Calculated properties

| crystal | space group | system | method | result |
|---|---|---|---|---|
| tetragonal HfCoNiSi2 | I-4m2 | +3.6% biaxial (110) strain at constant perpendicular cell length | DFT-PBEsol | mean nearest-neighbor separation 2.407 Å; d_min(Si–first shell) 2.290 Å; maximum first-shell bond length around silicon 2.391 Å |
| Hg2SeS | P-4m2 | - | r2SCAN+rVV10 | cell volume per atom 27.5 A^3/atom |